Computed values

Compound & Symmetry & Case & Method & Surface formation energy [J/m²] \\
\hline
In3AgSb2Te2(0 0 1) surface & P-4m2 & a half-occupied layer of Ag termination above Te & r2SCAN+rVV10 & 0.3 \\
CaBa2Te3(10-10) surface & P-3m1 & Te (out of BaTe) termination above Ba (out of BaTe) and CaTe & r2SCAN+rVV10 & 0.8 \\